Computed values

tetragonal Al6Co4RhAg in No. 139 / r²SCAN / density of states within about 0.4 eV of the Fermi level 0.384 states/eV per atom / highest zone-centre vibration of the computed cell 399.6 cm⁻¹ / energy of mixing from RhCo2Al3 and AgCo2Al3 in the P4/mmm structure 30.64 meV/atom
monoclinic Zn2SrCs2S4 in No. 12 / HSE12 / calculated band gap 3.76 eV
hexagonal Ga5Mg in No. 189 / PBEsol / energy of formation -0.03 eV per atom
orthorhombic Sn2AlZn3Y3La3 in No. 44 / PBEsol / lowest optical phonon at the zone centre (negative if imaginary) 37.64 cm⁻¹